Simulation summary

An In atom (with a share of the trapped electrons; neighbours O at 2.16, 2.18, 2.18 and 2.25 Å; nearest metal In at 2.89 Å; 2.48 Å from the defect) at an O vacancy holding one H (charge -1; as H on metal; the missing O was bonded to 1 In and 2 Ga; nearest metals Ga at 1.7 Å, Ga at 1.8 Å, In at 2.5 Å, Ga at 3.4 Å and Zn at 3.4 Å) in InGaZnO₄ quenched into the amorphous state at 270 K ps⁻¹ was studied in r²SCAN (remark: a learned potential made the glass; metals trap two of the electrons, and in HSE06 such forms are almost never as stable as charge +1; includes a lasting rearrangement of the glass), where its number of s electrons gained within the atom's sphere on introducing the defect equals 0.05.